zincblende SiGe (F-43m, No. 216) was studied in GW (G0W0@PBE), where its calculated band gap equals 0.98 eV. Measurements on Si0.5Ge0.5 (alloy, amorphous) find an optical gap of 1.45 eV (film, hydrogenated a-Si,Ge:H, about 50 at.% Ge, glow discharge, Tauc plot).
Te substituting for S in CuS2 (Pa-3) (6.25% Te) was studied in DFT-PBE, where its average DOS within approximately ±0.4 eV of the Fermi level equals 0.509 states/eV per atom.
SnGeBi4Te8 (Cm, No. 8) was studied in PBE+D3(BJ), where its calculated minimum direct band gap equals 0.207 eV.
Within r2SCAN+D3(BJ), a nanosheet of BiSbSTe2 (R3m, No. 160) (3-layer-thick film) is found to have a calculated minimum direct band gap of 0.493 eV.